Simulation summary

Formula; Space group; expt.; Method; Result
Ti3SnO; Cmcm; -; r2SCAN; "density 6.24 g cm⁻³; formation energy ΔE_cp relative to the most competing phases 59 meV/atom; cohesive energy of the solid 5.34 eV/atom; electronic DOS g(E_F) 0.69 per eV per atom"
FeCo3; Fm-3m; -; r2SCAN; "density 8.64 g cm⁻³; formation energy ΔE_cp relative to the most competing phases 29 meV/atom; cohesive energy of the solid 4.79 eV/atom; electronic DOS g(E_F) 0.89 per eV per atom"
AgMg2InSe4; Pmn2_1; -; r2SCAN; "density 4.49 g cm⁻³; formation energy ΔE_cp relative to the most competing phases 7 meV/atom; cohesive energy of the solid 3.35 eV/atom"
HfPt8; I4/mmm; -; r2SCAN; "density 20.52 g cm⁻³; formation energy ΔE_cp relative to the most competing phases -33 meV/atom; cohesive energy of the solid 6.32 eV/atom; electronic DOS g(E_F) 0.93 per eV per atom"
Bi2SbSe3; P-3m1; -; r2SCAN; "density 6.97 g cm⁻³; formation energy ΔE_cp relative to the most competing phases 3 meV/atom; cohesive energy of the solid 2.80 eV/atom; electronic DOS g(E_F) 0.03 per eV per atom"
Ge3TcS8F48; C2/m; -; r2SCAN+rVV10; "density 2.90 g cm⁻³; formation energy ΔE_cp relative to the most competing phases 2 meV/atom; cohesive energy of the solid 3.51 eV/atom"
La3Rh6Sb5; Pmmn; -; r2SCAN; "density 8.93 g cm⁻³; formation energy ΔE_cp relative to the most competing phases 3 meV/atom; cohesive energy of the solid 5.01 eV/atom; electronic DOS g(E_F) 0.58 per eV per atom"
Mg2TiIr3; P-3m1; -; r2SCAN; "density 12.75 g cm⁻³; formation energy ΔE_cp relative to the most competing phases 23 meV/atom; cohesive energy of the solid 5.61 eV/atom; electronic DOS g(E_F) 0.35 per eV per atom"
CuGa15Si16O48; Cm; -; r2SCAN; "density 4.23 g cm⁻³; cohesive energy of the solid 5.63 eV/atom"
Pb; Fm-3m; density = 11.35 g/cm³ (293 K); PBEsol; "density 11.44 g cm⁻³; formation energy ΔE_cp relative to the most competing phases 0 meV/atom; electronic DOS g(E_F) 0.50 per eV per atom"
Zr4CoAg; P4/mmm; -; r2SCAN; "density 7.36 g cm⁻³; formation energy ΔE_cp relative to the most competing phases 4 meV/atom; cohesive energy of the solid 5.21 eV/atom; electronic DOS g(E_F) 0.50 per eV per atom"
CrTiVTe4; Cm; -; r2SCAN; "density 6.18 g cm⁻³; formation energy ΔE_cp relative to the most competing phases 22 meV/atom; cohesive energy of the solid 3.77 eV/atom; electronic DOS g(E_F) 0.24 per eV per atom"
BaMn(PO4)F2; P2_1/c; -; r2SCAN+U; "density 4.56 g cm⁻³; formation energy ΔE_cp relative to the most competing phases -32 meV/atom"
CaCu6As2; P4/mmm; -; r2SCAN; "density 6.94 g cm⁻³; cohesive energy of the solid 3.75 eV/atom; electronic DOS g(E_F) 0.285 per eV per atom"
Pb2As2Te5; P-3m1; -; r2SCAN+rVV10; "density 7.27 g cm⁻³; formation energy ΔE_cp relative to the most competing phases 53 meV/atom; cohesive energy of the solid 2.93 eV/atom"
La4Mg3O9; Cc; -; r2SCAN; "density 5.60 g cm⁻³; formation energy ΔE_cp relative to the most competing phases 204 meV/atom; cohesive energy of the solid 6.11 eV/atom"